First-principles data

one Sr atom on free-standing monolayer 1H-MoTe2 with one Mo vacancy by RPBE on r2SCAN+rVV10 geometries (remark: not checked against measurements; leaving the opening costs more) → activation energy for penetration of the sheet from its lowest-energy site 2.16 eV
interstitial O near the interface of amorphous HfO2 on amorphous In2O3, 2.9 Å into the amorphous In2O3 from interface 2, bonded to 1 Hf + 2 In at charge +1, bonded to 4 In at charge -2 by DFT-HSE06 (remark: one site in one model; a metastable level; the glass itself may hold the carrier; not converged with the cell's size; its depth differs with its charge; this method missed its lab check; includes rebonding) → ΔQ = (Σ mi ΔR_i²)^½ between charge states -1 and -2 22.9 amu^½ Å
amorphous gallium zinc oxide with an atomic Ga:Zn ratio of 1:5, Ga atom (bonded to 4 O; 2.45 Å from the defect) at interstitial H (charge -1; as a hydroxyl; nearest metals Zn at 2.4 Å, Ga at 2.4 Å, Zn at 2.5 Å, Zn at 2.7 Å and Zn at 2.7 Å) by HSE06 on r2SCAN geometries (remark: such values missed their lab check; a learned potential made the glass; metals trap two of the electrons, and in HSE06 such forms are almost never as stable as charge +1; includes a lasting rearrangement of the glass) → quadrupole interaction constant C_Q of the ⁷¹Ga nucleus -21.0 MHz
rhombohedral Bi2Te3 in R-3m, Fe on Bi's site, in the growth that favours it most, with chemical potentials relative to the elements of -0.1 eV for Fe and -0.52 eV for Bi by r2SCAN+rVV10 with HSE06 band edges (remark: not converged with the cell's size; not checked against measurements) → formation energy at the VBM for charge state +1 0.75 eV, formation energy at the VBM for charge state 0 0.63 eV
gaseous WOCl4(OH2), name: aquatetrachlorooxotungsten by binary-encounter-Bethe (BEB) theory on G0W0 levels//ωB97X-D3(BJ) (remark: not checked against measurements) → Maxwellian electron-impact ionization rate coefficient at Te = 2 eV 3.7e-16 m³/s, Maxwellian electron-impact ionization rate coefficient at Te = 3 eV 3.7e-15 m³/s, Maxwellian electron-impact ionization rate coefficient at Te = 5 eV 2.7e-14 m³/s, Maxwellian electron-impact ionization rate coefficient at Te = 10 eV 1.5e-13 m³/s
NH₂ on α-cristobalite SiO₂ (101) with 4.9 Cl per square nanometre, molecular adsorption, coverage 0.61 nm⁻² by HSE06-D3//r2SCAN+rVV10 (remark: not checked against measurements; at best metastable, as a reacted form is lower in r2SCAN+rVV10) → binding energy to the surface (negative if bound) -0.26 eV
otherwise adsorbate-free AlAs(110), reaction Cl* + H* → HCl(g) (recombinative desorption) at two bonded surface atoms (Al-Cl and As-H), 1.36 nm² supercell by r2SCAN+rVV10 (remark: its k-points omit Γ, so the gap may be too wide) → slab LUMO energy relative to vacuum after the reaction step (any gaseous product removed) -3.96 eV
Ni₂Si (nickel silicide) in #62, Y diffusion by exchange with a vacancy, Ni-substitutional, in a pair with V_Ni, axes chosen so that c > a > b, rich limits at Δμi = 0 or zero vacancy formation energy, whichever is reached first, without other compounds by PBEsol on r2SCAN geometries (remark: the same calculation in r2SCAN missed its lab check; an upper bound; diffusion in real samples may be far faster) → Ni-rich activation energy for diffusion via equilibrium vacancies 2.32 eV, Si-rich activation energy for diffusion via equilibrium vacancies 1.38 eV
single F-for-O substitution in an amorphous oxide with cation composition In:Ga:Zn = 2:3:1, O site with Ga–O = 1.87 Å and In–O = 2.12, 2.14 Å before defect formation by DD-PBE0 (remark: a learned potential made the glass; not checked against measurements; one site in one model) → Fermi level, counted upwards from the conduction band minimum, at which the ion takes two electrons and parts into a neutral O vacancy and a distant ion (charge +1) -0.04 eV
O vacancy near the interface of a SiO₂ layer on the polar faces of Al₀.₂₅Ga₀.₇₅N, interface 1, a-SiO₂ on the metal face of Al₀.₂₅Ga₀.₇₅N(0001), 1.0 Å into the SiO₂ by DFT-HSE06 (remark: one site in one model; a metastable level; includes a wider rearrangement of the stack; this method missed its lab check) → (+2/+1) charge transition level above the VBM of Al₀.₂₅Ga₀.₇₅N 2.64 eV
reaction Ir(C2H4)2(acac)* → Ir(C2H4)(acac)* + C2H4* on Ir(111) precovered with 5.6 NH per nm², 1.61 nm² cell, acac: acetylacetonate by optB88-vdW//rev-vdW-DF2 (remark: the same calculation in rev-vdW-DF2 missed its lab check on clean surfaces' barriers; the layer has a lower arrangement that the search missed; the layer rearranges into a higher form than its reference, and a lower one may exist; the search may have missed a lower arrangement of the layer; any barrier to entering the layer is left out) → transition-state energy relative to the gas-phase reactant -0.43 eV
an O vacancy near the interface of GeO2 on Ge(110), 0.3 Å into the amorphous GeO2 from interface 1, at a site bonded to 2 Ge by DFT-r2SCAN (remark: one site in one model; the carrier is trapped on other atoms nearby; a charge may be bound only by the small cell; the same calculation in HSE06 missed its lab check) → effective correlation energy U (negative for negative-U behavior), charge state -1 -2.59 eV